Calculated properties

1. a-In–Ga–Zn–O with cation ratio In:Ga:Zn = 3:1:2, In atom (bonded to 4 O; to 5 O without the defect; 3.29 Å from the defect) at an O vacancy with one H 2.1 Å away (charge -1; as H on metal; the missing O was bonded to 3 In; the metals nearest to the vacant site are In at 1.8 Å, In at 2.1 Å, In at 2.5 Å, In at 3.7 Å and In at 3.7 Å): HSE06 on r2SCAN geometries (remark: such values missed their lab check, which had only other elements; a learned potential made the glass; the structure isn't a minimum in HSE06; it may ionize in a larger cell; metals trap two of the electrons, and in HSE06 such forms are almost never as stable as charge +1) ¹¹⁵In quadrupolar coupling constant C_Q 298 MHz
2. baddeleyite (ZrO2), sulfur replacing oxygen (S(O)), charge -1, spin 1/2, on the O site with 3 Zr at a mean 2.09 Å, about C1 symmetry, nucleus: Zr with 7 O at 2.06 to 2.30 Å, 5.63 Å from the atom with the most spin: PBEsol on HSE06 geometries (remark: hardly checked against measurements for such a metal; much of the isotropic part may be the PAW potential's error; the isotropic part is numerically unsure by about 3 MHz; the orbital term is left out, and may be large; the isotropic part lacks core polarization) ⁹¹Zr Fermi contact term A_iso -6.00 MHz
3. bare InP(110) surface, O atom (bonded to H and O, and to In of the surface) of intact adsorbed H2O2, surface coverage 0.68 nm⁻²: PBEsol ΔSCF on r2SCAN+rVV10 geometries (remark: its lab check passed, but had no case like this; at best metastable, as a reacted form is lower; less sure, as electrons probably drifted into a level that the hole pulls down) BE(O 1s) relative to E_vac of the surface prior to adsorption (single-line experimental calibration) 538.65 eV
4. AsH3 precursor or reactant on an unpassivated monoclinic HfO2(001) surface, intact molecule, surface coverage 0.95 nm^-2: ωB97M-V//r2SCAN+rVV10 (remark: not checked against measurements; the surface is metastable, as it has a lower form) electronic adsorption energy ΔE_ads, exothermic negative -0.82 eV
5. fluorinated anatase TiO2(001), with 4.7 terminal F per nm², recoil ejection of F from the surface, outermost F coordinated to 1 Ti of the surface, kicked straight out along the normal, lateral cell area 1.28 nm², 0 K: r2SCAN molecular dynamics (remark: not checked against measurements; from the kinematics of one elastic head-on hit from behind, so not a sputtering threshold) He ion energy at which the maximum energy transfer equals the threshold recoil energy 12.1 eV, Ne ion energy at which the maximum energy transfer equals the threshold recoil energy 6.99 eV, Ar ion energy at which the maximum energy transfer equals the threshold recoil energy 7.99 eV, Kr ion energy at which the maximum energy transfer equals the threshold recoil energy 11.6 eV, Xe ion energy at which the maximum energy transfer equals the threshold recoil energy 15.8 eV, electron beam energy at the knock-on threshold 57.3 keV
6. gaseous AlH2(hmds), name: (bis(trimethylsilyl)amido)dihydridoaluminium: binary-encounter-Bethe (BEB) theory on G0W0 levels//ωB97X-D3(BJ) (remark: not checked against measurements) peak position of the electron-impact ionization cross section 68 eV
7. Al [Fm-3m], randomly placed Rh atoms on Al sites, 12.0 per 100 lattice sites, atoms at rest, averaged over directions: LDA + Kubo-Greenwood on PBEsol geometries electrical resistivity in the T → 0 limit 44.6 uOhm cm, concentration-normalised residual resistivity of the defects 3.7 μΩ cm per % of sites
8. NbSi2 [P6222, no. 180], vacancy-mediated iridium diffusion, substitutional on the Nb site, paired with V_Nb: r2SCAN net atomic charge of Ir from Bader analysis, lowest-energy state -1.26 e, μ(Ir) in the lowest-energy state 0 μB, relaxation volume in the lowest-energy state -10.3 Å^3, shortest Ir-Si distance in the lowest-energy state 2.55 Å, shortest Ir-Nb distance in the lowest-energy state 3.20 Å
9. the reaction TaCp2(NH)* → TaCp2N* + H* on N-terminated ε-TaN(10-11): harmonic transition-state theory on RPBE//rev-vdW-DF2 log10 of the forward rate constant in s⁻¹ at 200 °C 0.3, log10 of the forward rate constant in s⁻¹ at 300 °C 2.6, log10 of the forward rate constant in s⁻¹ at 400 °C 4.2
10. Al3Ti [I4/mmm], randomly placed Ti atoms on Al sites, D022 structure, 6.2 per 100 lattice sites, or 8% of the Al sites, begun with parallel moments: r2SCAN on PBEsol geometries (remark: this functional tends to overestimate metals' moments; relaxed without spin) Fermi-level DOS per atom 0.50 states/(eV atom)
11. Ge(110), with one H on each top Ge atom, etch step (*Ge)Ge(OH)3 + H2O(g) + NH3(g) → *GeH + Ge(OH)4(g) + NH3(g) (H2O breaking the last Ge-Ge back bond, with NH3 as the proton's relay; once the site has reacted with 2 H2O), 1.36 nm² cell: r2SCAN+rVV10 (remark: its k-points omit Γ, so the gap may be too wide) theoretical E_g of the thin slab before reaction, surface states included 1.72 eV
12. a-In–Ga–Zn–O with cation ratio In:Ga:Zn = 3:1:1, O atom (bonded to 1 In, 1 Ga and 2 Zn; to 1 In, 1 Ga and 1 Zn without the defect; 3.51 Å from the defect) at an O vacancy (charge +2; the missing O was bonded to 4 In; nearest metals In at 2.2 Å, In at 2.4 Å, In at 2.5 Å, In at 2.8 Å and Zn at 3.3 Å): LAK on r2SCAN geometries (remark: such values missed their lab check; a learned potential made the glass; includes a lasting rearrangement of the glass) nuclear quadrupole coupling constant C_Q of ¹⁷O 3.64 MHz
13. amorphous Si3N4 surface terminated with 4.3 NH2 and 4.3 NH per nm², etch step (*N)2Si(OH)2 + H2O(g) + H2O(g) → (*N)Si(OH)3 + *NH + H2O(g) (H2O breaking the Si-N back bond, with a second H2O as the proton's relay; once the site has reacted with 1 H2O), fourfold-coordinated Si, initially 1.65/1.66 Å from its O neighbors and 1.74/1.74 Å from its N neighbors, 1.74 Å bond dissociates, 1.16 nm² simulation cell: HSE06-D3(BJ)//r2SCAN+rVV10 (remark: not checked against measurements; a better way to the gas may need less; its edge-sharing tetrahedra may be unusually reactive; one patch of a glass that a learned potential made; one site of one small amorphous model; the surface is metastable, as it has a lower form) E_des of the gaseous product 0.34 eV
14. cubic Sc2O3, complex formed by aluminum replacing scandium and a scandium monovacancy (Al(Sc)–V(Sc)), ground-state configuration along the migration path: PBEsol (remark: a rival form or path lies close; the pair may not be bound; not checked against measurements) relaxation volume in charge state -3 with the Fermi level at the valence band maximum 2.5 Å^3, V_rel (q = -3, E_F = CBM) -0.4 Å^3
15. polar Pca2₁ Hf0.5Zr0.5O2 with cation-site fractions of 6.25% Ge and 6.25% Ti, stress-free, one Hf14Zr14Ge2Ti2O64 SQS, most favourable unconstrained ferroelectric reversal path identified in a cell of 32 f.u.: r2SCAN+rVV10 (remark: not checked against measurements; may be too low; the saddle is unconfirmed) ferroelectric switching energy barrier 7.6 meV per formula unit
16. amorphous Ga-Zn oxide (Ga:Zn = 1:2), O atom (bonded to 1 Ga and 2 Zn; 2.74 Å from the defect) at an O vacancy (charge +2; the missing O was bonded to 1 Ga and 2 Zn; nearest metals Zn at 2.4 Å, Ga at 2.4 Å, Zn at 3.0 Å, Zn at 3.2 Å and Zn at 3.5 Å): HSE06 on r2SCAN geometries (remark: such values missed their lab check; a learned potential made the glass) nuclear quadrupole coupling constant C_Q of ¹⁷O 5.76 MHz